Sc$_2$(SeO$_3$)$_3$·3H$_2$O in R3c / G0W0 with spin-orbit coupling / computed energy band gap: 7.82 eV
BaThBr$_6$ in Pmma / r2SCAN+rVV10 / computed energy band gap: 2.97 eV
ThB$_{12}$ in Fm$\bar{3}$m / DFT (r2SCAN) / computed energy band gap: 0.00 eV
Sr$_2$CuSbBr$_2$ in R3m / hybrid DFT (HSE06) / computed energy band gap: 1.46 eV
Th$_2$Pd$_2$Bi in P4/mbm / r2SCAN+rVV10 / computed energy band gap: 0.00 eV
PbTeO$_3$ in P2$_1$/m / rev-vdW-DF2 / computed energy band gap: 2.10 eV
NaCdP in P6$_3$/mmc / hybrid DFT (HSE06) / computed energy band gap: 1.10 eV
CuI in P$\bar{3}$m1 / r2SCAN+rVV10 / computed energy band gap: 2.09 eV [measured: CuI (sphalerite, F-43m): band gap = 3.06 eV (298 K)]
LaIrBeH$_2$ in P6$_3$/mmc / DFT (r2SCAN) / computed energy band gap: 0.00 eV
NaCaAlH6 in F-43m / QSGW / computed energy band gap: 5.47 eV
Co$_4$As$_3$P$_9$ in R3 / hybrid DFT (HSE06) / computed energy band gap: 0.28 eV
CaPbS$_2$ in P4/mmm / vdW-DF-cx / computed energy band gap: 0.62 eV